LAK on r²SCAN geometries predicts that an In atom (neighbours O at 2.11, 2.12, 2.13, 2.15 and 2.25 Å; nearest metal Zn at 2.99 Å; 2.02 Å from the defect) at an O vacancy holding one H (charge 0; as H on metal; the missing O was bonded to 2 In and 2 Zn; nearest metals In at 1.8 Å, In at 2.0 Å, In at 2.5 Å, Zn at 2.5 Å and Zn at 2.8 Å) in amorphous indium gallium zinc oxide with an atomic ratio of In:Ga:Zn = 5:1:6 (remark: a learned potential made the glass; it may ionize in a larger cell; this form is never the stable one in HSE06) has a N_s↑ − N_s↓ in the atom's PAW sphere of 0.026 electrons, a l = 1 projected spin population in the atom's PAW augmentation sphere of 0.033 electrons and a local d spin magnetization in the PAW sphere of 0.012 electrons. HSE06+rVV10 on r²SCAN+rVV10 geometries gives single Ni atom on free-standing ML 1T-ZrS2 with a top-bottom S vacancy pair at the shortest possible separation (remark: not checked against measurements; the empty opening is metastable) a ΔE‡ for passage through the sheet, relative to the landing site of 1.52 eV. DFT (r2SCAN) predicts that a Ga atom (with a share of the trapped electrons; neighbours O at 1.90, 1.91 and 2.06 Å; nearest metal Zn at 2.42 Å; 3.3 Å from the defect) at interstitial H (charge -1; as a hydroxyl; nearest metals Ga at 2.5 Å, Ga at 2.7 Å, In at 2.7 Å, Ga at 3.3 Å and Zn at 3.3 Å) in a-InGaZnO4 at a low density of 5.24 g/cm³ (remark: such values missed their lab check; a learned potential made the glass; metals trap two of the electrons, and in HSE06 such forms are almost never as stable as charge +1; includes a lasting rearrangement of the glass) has a ⁷¹Ga quadrupolar coupling constant C_Q of -35.0 MHz and an electric field gradient asymmetry parameter of 0.52. TASK predicts that a stack of SiO2 on Si(001) (model 4) (interface 2) (remark: one small model of the interface; the same calculation in HSE06 missed its lab check) has a VBO (VBM of Si minus VBM of amorphous SiO2) of 3.76 eV and a conduction band step going from Si up to amorphous SiO2 of 3.73 eV. B2GP-PLYP-D3(BJ)//ωB97X-D3(BJ) predicts that the gas-phase dissociative electron attachment e⁻ + LaCl2(OMe) → LaCl2 + OCH3⁻ (remark: not checked against measurements) has a thermochemical threshold at 0 K of 3.45 eV. r²SCAN ΔSCF on r²SCAN+rVV10 geometries gives a C atom (in C3H9HfNO; bonded to 3 H and N) of the adsorbed product of the step (O)2Hf(NEtMe)2* + H2O → (O)2Hf(NEtMe)(OH)* + HNEtMe (earlier: Hf(NEtMe)4 binds at O-H and loses NEtMe as HNEtMe, then the grafted group loses NEtMe as HNEtMe to another O-H) on hydroxylated monoclinic HfO2(-111), with 2.3 terminal OH and 2.3 bridging OH per nm² (coverage 0.76 per nm²) (remark: not checked against measurements; the product may have lower forms) an E_B(C 1s) − E_B(C 1s of C bonded to 3 H and one N in gaseous TEMAH) of -0.13 eV, an initial-state C 1s binding energy shift with respect to C bound to 3 H and N in gaseous TEMAH of 0.41 eV and a ΔBE_final-state(C 1s) relative to C bonded to 3 H and N in TEMAHf(g) of -0.54 eV. ωB97M-V without VV10//ωB97X-D3(BJ) predicts that gaseous MgMe2 (name: dimethylmagnesium) (remark: not checked against measurements) has a mean electronic polarisability at zero frequency of 8.41 Å3. r²SCAN+rVV10 gives mono-H-terminated Si(100)-(2×1) (one H bonded to each dimer atom) following adsorption of 5.1 HF per nm² (1.18 nm² cell) (remark: a rebuilt layer, which a real surface needn't reach; this method missed its lab check on level shifts) a HOMO level of the slab relative to vacuum of -5.74 eV and an absolute conduction band edge energy of the slab (vacuum scale) of -4.11 eV. r²SCAN-D4//rev-vdW-DF2 gives solid CH3BCl5NSi (SMILES CN(B(Cl)Cl)[Si](Cl)(Cl)Cl) (molecular crystal, space group P21/m, 2 formula units per primitive cell) (remark: the same calculation in rev-vdW-DF2 missed its lab check on differences between like compounds) a static sublimation energy without vibrational contributions of 72.4 kJ mol⁻¹, a molar sublimation enthalpy Δ_subH_m(298 K) of 67.6 kJ mol⁻¹ and a D4 dispersion correction to the static sublimation energy of 45.6 kJ mol⁻¹. hybrid DFT (HSE06) gives bromine replacing oxygen (Br_O) in tetragonal GeO2 a distance between Br and its nearest neighbor Ge in the +1 charge state of 2.24 angstrom and a Δr(Br) from the lattice site, q = +1 of 0.27 angstrom. r²SCAN+rVV10 gives the reaction B-O + NH3 → B-NH2 + H-O of one molecule with one B-O bond in borophosphosilicate glass with a 3:2:14 molar ratio of boron to phosphorus to silicon (model composition Si28B6P4O75) (at one 1.37 Å bond picked as typical, with the attacked B bonded to 3 O, and the leaving O to 1 B and 1 Si at an angle of 138° to the bond, with the molecule beside it, before it reacts) (remark: the glass is a bond-switching model) an attacked-B Bader charge of 2.43 e, a QTAIM charge of the leaving O atom of -1.63 e, a Bader charge of the molecule-derived N of -1.38 e and a Bader charge q(H) of the transferred atom of 0.49 e. DFT (r2SCAN) gives GaAs (F-43m) with Cd on 3.7% of the Ga sites (8.1×10²⁰ cm⁻³) (periodic array of neutral dopants, at the undoped r2SCAN lattice, site symmetry -43m) (remark: not checked against measurements) a mean Cd nearest-neighbour bond length of 2.562 angstrom, a displacement Δr of Cd relative to the host lattice site of 0.00 angstrom and a mean undoped-host bond length at the substitution site of 2.454 angstrom.